Simulation summary

r2SCAN meta-GGA run on CaZrWN4 (P-1) finished: theoretical Eg = 2.5 eV